At the PET-MAD-S 1.6 (machine-learned potential) level, In3 Ru1 (P42/mnm) (+3.6% [001]/[110] shear strain) shows a lowest optical-branch frequency at the BZ center (negative for an imaginary mode) of 57.92 cm⁻¹.
According to MS-PBEl, F3 Fr1 Pb1 (Pm-3m) has an atomic volume of 24.0 Å³/atom.
According to PBEsol+SOC, NiCo2Cd3 (P4/mmm) (on the lattice of NiCo2Al3) has a net magnetization of 0.07 μB per atom.
At the HSEsol level, Ni1 Si2 Y2 Zn1 (Pmm2) (under 2.5 GPa) shows a theoretical band-gap energy of 0.00 eV.
According to HSE06 hybrid DFT, Cu3 Hf1 (Pm-3m) (constrained to the VCu3 lattice) has a D(E) averaged from about 0.2 eV below to about 0.2 eV above EF of 0.715 states/eV per atom and an average Fermi velocity of 4.229 10⁵ m/s.
At the HSE06 hybrid DFT level, Ir1 Pt1 Si2 (Pmn21) shows a D(E) averaged from about 0.2 eV below to about 0.2 eV above EF of 0.103 states/eV per atom.
At the TASK level, K1 Na1 Sn1 Sr1 (F-43m) (constrained to the KNaCaSn lattice) shows a theoretical band-gap energy of 2.14 eV.
According to HSE06 hybrid DFT, Nb2 Pd1 Si2 (Immm) (+1.5% uniaxial deformation along [100]) has a theoretical band-gap energy of 0.00 eV.
According to PET-OMAD-S (machine-learned potential), auric fluoride (R-3m) has a largest normal-mode wavenumber at the simulation cell's Brillouin-zone center of 513.5 cm⁻¹.
At the MACE-MPA-0 (machine-learned potential) level, Cr2 In1 S3 Sc6 (C2/m) (remark: not the ground state) shows a ΔHf of -0.78 eV per atom.
At the SevenNet-0 (machine-learned potential) level, Li1 Pb1 Pd1 Y1 (F-43m) shows a lowest optical-branch frequency at the BZ center (negative for an imaginary mode) of 99.86 cm⁻¹.
At the WC level, C3 Ta3 V1 W2 (P3m1) shows a D(E) averaged from about 0.2 eV below to about 0.2 eV above EF of 0.412 states/eV per atom.
According to DFT (PBEsol), chalcopyrite silver aluminum ditelluride has a theoretical band-gap energy of 1.09 eV. Measurements on AgAlTe2 (I-42d) find a band gap of 2.27 eV.
According to HSE06 hybrid DFT, Ga2B2AsBi3 (C2) has a theoretical band-gap energy of 0.00 eV.
According to DFT (PBEsol), Pd1 Si2 Zr2 (Immm) has a compression modulus of 165 GPa.
According to HSE06 hybrid DFT, Ba2Ag (P-3m1) has a compression modulus of 10 GPa.
At the DFT (PBEsol) level, Ag1 Br2 Cs3 (I4/mmm) shows a Debye characteristic temperature from elastic data of 101.5 K.
At the HSE06 hybrid DFT level, Ge1 Hf1 O8 Ti2 (Imm2) shows a theoretical Eg^dir of 3.220 eV.
According to r2SCAN meta-GGA, Hf2GeSiO8 (C2/m) has an atomic volume of 10.5 Å³/atom.
At the PBEsol on HSE06 bands+SOC level, As1 B3 N2 (I-4m2) (-2.4% uniaxial deformation along [001]) shows a directionally averaged electron mobility at 300 K of 579.4 cm2/V·s, a μe along the stress axis at 300 K of 128.4 cm2/V·s, an average electron mobility perpendicular to the stress at 300 K of 804.9 cm2/V·s, an isotropically averaged hole mobility (T = 300 K) of 261.9 cm2/V·s, a 300 K mobility of holes in the loading direction of 144.0 cm2/V·s and an average μh normal to the stress axis at 300 K of 320.8 cm2/V·s.
According to DFT-LDA, Ag2 Cu1 Mg1 (Pmm2) has a ΔHf of -0.06 eV per atom.
According to r²SCAN+rVV10, PtIrSi (P4/nmm) has a ΔHf of -0.49 eV per atom.
At the HSE06 hybrid DFT level, Cd1 Cu1 Ga2 La1 (I-4m2) shows a D(E) averaged from about 0.2 eV below to about 0.2 eV above EF of 0.330 states/eV per atom.
According to r²SCAN+D3(BJ)-ATM, H5 K1 Na2 Zn1 (Immm) (remark: without LO-TO splitting) has a highest phonon wavenumber at q = 0 (without LO–TO splitting) of 1303 cm⁻¹.